a 6-atom Ta cluster on bare θ-TaN(0001), ending in Ta, unreacted with the surface; r²SCAN+rVV10 (remark: this method missed its lab check; a larger cell may hold a lower, longer shape; the program warned about an electronic state; the slab's magnetism may be an artefact); energy of the heaped or upright form less the flat-lying form -0.34 eV
gas-phase dissociation InH(OiPr)⁺ → InH⁺ + OiPr; ωB97M-V//ωB97X-D3(BJ) (remark: not checked against measurements); dissociation energy at 0 K 3.20 eV
a Si dangling bond (backed by two N and one O) with added OH near the interface of Si4O5N2 on Si(001), 4.1 Å into the amorphous Si4O5N2 from interface 1; DFT (r2SCAN) (remark: one site in one model; this method missed its lab check); O-H bond distance, charge state 0 0.960 Å; harmonic O-H stretching-mode wavenumber (q = 0) 3810 1/cm; O-H stretching-mode wavenumber including anharmonicity, charge state 0 3632 1/cm; harmonic ν(O-D) at q = 0 2774 1/cm; anharmonic O-deuterium stretching vibrational frequency in the 0 charge state 2678 1/cm
the gas-phase dissociation isoprene⁺ → CH2CHCCH2⁺ + CH3, parent molecule: 2-methyl-1,3-butadiene; ωB97M-V//ωB97X-D3(BJ) (remark: not checked against measurements); dissociation energy at 0 K 2.68 eV
gaseous NFCl, name: chlorofluoronitrogen; r²SCAN-D4//ωB97X-D3(BJ) (remark: not checked against measurements); vertical ionization potential 10.93 eV; first adiabatic ionization energy 10.77 eV; VEA 0.86 eV
reaction of adsorbed NH2 with adsorbed O to form adsorbed NH and adsorbed OH on the Al-terminated (001) surface of θ-phase CuAl2; r²SCAN+rVV10//rev-vdW-DF2 (remark: not checked against measurements); reaction energy at infinite separation of the adsorbed species 0.54 eV
CF2 adsorbed on hydroxylated wurtzite ZnO(10-10), with 3.0 terminal OH, 3.0 bridging OH and 3.0 H2O per nm², coverage 0.75 per nm², reacted: CHF2 (with H from the surface, on O); HSE06-D3//r²SCAN+rVV10 (remark: not checked against measurements; other products may be lower); adsorption energy with surface reaction, referenced to the gas-phase molecule (exothermic negative) -3.13 eV
Ca2In (Pnma, no. 62), r2SCAN cell and atomic positions, with c > a > b; LAK; average carrier speed at the Fermi level 3.24 ×10⁵ m/s
vitreous Al2SiO5, one He atom, at the bottleneck of one simulation cell, within a ring of 4 Al, 2 Si and 6 O, centered 1.73 Å from the nearest atom of the unperturbed glass, shortest contact He···O 2.11 Å; rev-vdW-DF2 on r²SCAN+rVV10 geometries (remark: not checked against measurements; a learned potential made the glass); ETS − E_gas for permeation (TS: highest point of the easiest path through the glass, gas: free-gas reference state) 1.02 eV; migration barrier from the lowest-energy site to the highest saddle point on the most favorable path through the glass 1.02 eV
the aqueous equilibrium [SiO(OH)3]⁻ ⇌ [SiO2(OH)2]²⁻ + H⁺; r²SCAN-D4/SMD//B3LYP-D4 with 12 explicit outer waters (remark: the same calculation in ωB97M-V/SMD missed its lab check; the method's mean absolute error on like measurements is 2.6 log units); acid ionization constant (pK_a) at 25 °C 10.1
SiO2 (amorphous, Si-CH3 coverage 4.1 nm⁻²), etch step (*O)3Si(CH3) + HCl(g) → (*O)2SiCl(CH3) + *OH (HCl breaking the Si-O back bond), Si site with initial Si-O bond lengths of 1.62, 1.64 and 1.67 Å and Si-C of 1.85 Å, cleavage of the 1.62 Å bond, 1.45 nm² surface cell; HSE06-D3(BJ)//r²SCAN+rVV10 (remark: not checked against measurements; one patch of a glass that a learned potential made; one site of one small amorphous model); energy of adsorption before reaction (negative = favourable) -0.33 eV; reaction energy from separated reactants to product at the most favorable site found -1.63 eV
t-Hf0.5Zr0.5O2:Ca (P42/nmc) with 6.25% Ca on the cation sublattice and 3.12% charge-compensating V_O on the O sublattice, 0 GPa, Hf15Zr15Ca2O62 quasirandom supercell, single configuration; HSE06 on r²SCAN+rVV10 geometries (remark: not checked against measurements; the tetragonal cell is distorted, and is tetragonal only on average); computed band gap Eg (counting any defect levels) 5.60 eV
amorphous SiOCN with 11 at.% H (Si40O40N18C10H14 model), one He atom, site of lowest insertion energy in one supercell, nearest atom of the unperturbed glass 2.69 Å from its center, tightest contact He–H 2.69 Å, thermal motion neglected; r²SCAN+rVV10 (remark: the glass is a bond-switching model); helium partial charge from Bader analysis -0.01 e; Δr_max of the host atoms 0.01 Å; glass strain energy 0.00 eV
the gas-phase reaction Si(OMe)3(OiPr) → Si(OMe)2(OiPr) + OMe; a collision-limit estimate on PBE0-D3(BJ) (remark: not checked against measurements); log10(k∞,max/s⁻¹) at 200 °C -34.2; log10(k∞,max/s⁻¹) at 300 °C -24.8; log10(k∞,max/s⁻¹) at 400 °C -18.2
amorphous-phase Ga2O3, O atom (neighbours Ga at 1.90 Å (which has 4 O), Ga at 1.93 Å (5 O), Ga at 1.93 Å (4 O)), undefected host, quenched structure no. 2, broadening width 1 eV, energies corrected to reproduce the experimental peak in ZnO; LAK with a full core hole on r²SCAN geometries (remark: not checked against measurements; a learned potential made the glass); O K-edge XAS peak cross-section (1st of 4 peaks) 1.40 Mb; maximum cross-section σ_max of O K-edge absorption peak 2 of 4 1.07 Mb; maximum cross-section of the 3rd of 4 peaks in the O K-edge absorption spectrum 0.75 Mb; cross section at the 4th of 4 maxima in the O K-edge XANES 0.39 Mb
gas-phase dissociation Sr(C5Me5)2 → Sr(C5Me5) + C5Me5; PBE0-D3(BJ)//ωB97X-D3(BJ) (remark: not checked against measurements); dissociation energy at 0 K 3.26 eV
amorphous In-Zn oxide (In:Zn = 1:1), In atom (bonded to 6 O at 2.11 to 2.30 Å), defect-free, quenched sample 2; LAK on r²SCAN geometries (remark: such values missed their lab check, which had only other elements; a learned potential made the glass); quadrupole coupling constant C_Q of ¹¹⁵In 173 MHz
F on O's site in amorphous In-Ga-Zn oxide (In:Ga:Zn = 5:1:3), at an O site originally bonded to Zn at 2.10 Å, In at 2.10 Å, In at 2.12 Å, In at 2.33 Å, Fermi level at the conduction band minimum, against ½F2 and ½O2; HSE06 (relaxed in HSE06) (remark: a learned potential made the glass; not checked against measurements; one site in one model; the ion has left its site, so it's more like an interstitial near a neutral vacancy); formation energy in charge state -1 0.48 eV
combined attack of HF and H3O⁺ on a Si(OSiH3)2(OCH3)-OSiH3 cluster representing SiO2 with Si–O bond rupture in aqueous medium, explicit solvation by 3 extra waters, 1 molar etchant in preassociated form, associative channel; PBE0-D3(BJ)/SMD//B3LYP-D4 (remark: this method missed its lab check; the change with temperature is unreliable); log10 of the Eyring rate constant per bond (s⁻¹) at 80 °C and 1 M preassociated etchant 0.8
α-quartz GeO2 (P3121), vacancy of Ge next to interstitial H, in its lowest form at each charge; hybrid DFT (HSE06) (remark: not checked against measurements); formation energy change ΔE_form at the VBM for defect charge -1 and a -1.5% hydrostatic change in cell volume -48 meV; formation energy change ΔE_form at the VBM for defect charge -1 and a +1.5% hydrostatic change in cell volume 42 meV; strain-induced shift in formation energy under -2% in-plane biaxial strain on (001), q = -1, EF = E_VBM -233 meV; strain-induced shift in formation energy under +2% in-plane biaxial strain on (001), q = -1, EF = E_VBM 178 meV; ΔE_form (-1% strain, uniaxial stress ∥ [100], q = -1, EF at VBM, most stable orientation) -115 meV; ΔE_form (+1% strain, uniaxial stress ∥ [100], q = -1, EF at VBM, most stable orientation) -26 meV
a-In–Ga–Zn–O with cation ratio In:Ga:Zn = 3:1:1, O atom (bonded to 2 In and 2 Zn; 2.67 Å from the defect) at an O vacancy (charge 0; the missing O was bonded to 2 In and 1 Zn; nearest metals In at 1.7 Å, Zn at 1.8 Å, In at 1.9 Å, In at 3.3 Å and Zn at 3.3 Å); DFT (r2SCAN) (remark: not checked against measurements; a learned potential made the glass; it may ionize in a larger cell; includes a lasting rearrangement of the glass; with the core hole its sign may differ); initial-state oxygen 1s core-electron binding energy minus its mean value in the film without defects 0.42 eV; ΔEB(O 1s, initial state) with respect to the same site in the defect-free cell -0.12 eV
a-In–Ga–Zn–O with cation ratio In:Ga:Zn = 4:2:3, O atom (neighbours Ga at 1.83 Å (which has 4 O), Ga at 1.93 Å (4 O), In at 2.20 Å (5 O); 3.68 Å from the defect) at interstitial H (charge -1; as H on metal; nearest metals Ga at 1.8 Å, In at 1.8 Å, Zn at 2.5 Å, In at 2.8 Å and Ga at 2.8 Å); r²SCAN ΔSCF (remark: not checked against measurements; a learned potential made the glass; usually not the lowest form at this charge; without the cell's charged background, about 0.2 eV higher per unit of positive charge); O 1s core-level binding energy shift relative to the O average in the defect-free film 0.31 eV
Ta-doped In2O3 (Ia-3, 9.5×10²⁰ cm⁻³, 3.12% of In sites substituted), ordered neutral dopants, site CN = 6 (O neighbors), undoped-host lattice (r2SCAN), site sym. 2, w/o SOC; TASK on r²SCAN geometries (remark: not checked against measurements; another form is close in energy, and other methods may prefer it); mean energy of the lowest Ta d level in the conduction band (above the valence band edge) 4.83 eV; bottom of the lowest Ta d level in the conduction band (above the valence band edge) 4.59 eV; top of the lowest Ta d level in the conduction band (above the valence band edge) 5.01 eV; filling of the lowest Ta d level in the conduction band 0.0 %; share on Ta of the lowest Ta d level in the conduction band 51 %
Au4Al (P213), r2SCAN structure; DFT (PBEsol); average carrier speed at the Fermi level 5.76 ×10⁵ m/s
combined attack of HF and H3O⁺ on a Si(OSiH3)2F-OSiH3 cluster representing SiO2 with Si–O bond rupture in aqueous medium, explicit solvation by 3 extra waters, 1 molar etchant in preassociated form, associative channel; ωB97M-V/SMD//B3LYP-D4 (remark: this method missed its lab check); gas-phase electronic energy component of the Gibbs free energy of activation at 25 °C 8.9 kJ mol⁻¹; continuum solvation contribution to ΔG‡ at 25 °C -27.4 kJ mol⁻¹; ZPE contribution to ΔG‡ at 25 °C 17.3 kJ mol⁻¹; thermal enthalpy term in the activation free energy at 25 °C -3.4 kJ mol⁻¹; entropy correction (-TΔS) to the Gibbs activation energy at 25 °C 67.9 kJ mol⁻¹
NbP (niobium monophosphide) (I41md, no. 109), free-standing [100] NW (diameter 0.61 nm), modeled as a periodic Nb3P3 cell of 6 atoms; RPBE on rescaled r²SCAN geometries; DOS at EF 0.692 states/(eV atom)
amorphous In-Ga-Zn oxide (In:Ga:Zn = 4:1:1), In atom (bonded to 6 O; to 5 O without the defect; 2.99 Å from the defect) at interstitial H (charge -1; as H on metal; nearest metals In at 1.8 Å, In at 2.0 Å, In at 2.9 Å, In at 3.0 Å and Ga at 3.0 Å); DFT (r2SCAN) (remark: not checked against measurements; a learned potential made the glass; usually not the lowest form at this charge; without the cell's charged background, about 0.2 eV higher per unit of positive charge; with the core hole its sign may differ); initial-state indium 1s core-electron binding energy minus its mean value in the film without defects 0.05 eV; ΔEB(In 1s, initial state) with respect to the same site in the defect-free cell -0.35 eV
a-InGaO (In:Ga = 1:2), In atom (bonded to 5 O; to 6 O without the defect; 2.43 Å from the defect) at an O vacancy (charge 0; the missing O was bonded to 2 In and 1 Ga; nearest metals Ga at 1.6 Å, In at 1.9 Å, In at 2.4 Å, Ga at 3.0 Å and Ga at 3.4 Å); HSE06 on r²SCAN geometries (remark: such values missed their lab check, which had only other elements; a learned potential made the glass); quadrupole coupling constant C_Q of ¹¹⁵In -139 MHz
wurtzite ZnO containing 33.3 at.% magnesium relative to total cations, (0001) film, 0% biaxial strain, one Zn32Mg16O48 SQS, single-domain; DFT (PBEsol) (remark: not checked against measurements); piezoelectric stress constant e33 1.38 C/m2; piezoelectric stress constant e31 -0.64 C/m2; piezoelectric stress constant e15 -0.47 C/m2; effective thin-film piezoelectric coefficient e31,f -1.38 C/m2
coherently strained Rh on TiN(111) with a full O monolayer where the next N layer would sit, 3 monolayers; r²SCAN+rVV10 (remark: an idealized termination); work function (WF) 4.71 eV; closest film–substrate contact to O, first film layer 2.15 Å; q_Bader per atom (first layer) 0.15 e; layer-resolved Hirshfeld spin moment per atom of the top layer, absolute value 1.38 μ_B; d-band centre of the outermost atomic layer, referenced to the Fermi energy -1.54 eV
monoclinic hafnium(IV) oxide, carbon at an interstitial site, μ_tot(q = +1) = 1 μB, μ_tot(q = 0) = 0 μB; DD-r²SCAN (remark: the host also self-traps holes; such values missed their lab check); free-to-bound emission linewidth at 0 K (hole capture in charge state 0) 0.63 eV
Ir(111) with a quarter monolayer of O adsorbed at fcc hollows in a (2×2) pattern, Cl atom (in Cl4Ta; bonded to Ta) of reacted TaCl5 (split into Cl4Ta (on Ir and O) and Cl (on Ir)), 0.98 nm⁻² coverage; RPBE ΔSCF on r²SCAN+rVV10 geometries (remark: not checked against measurements; other products may be lower); Cl 2p3/2 core-electron binding energy (CEBE) shift, with the work function of the surface without adsorbate added, vs. the mean CEBE of the inequivalent Cl atoms attached to Ta in an isolated TaCl5 molecule -2.37 eV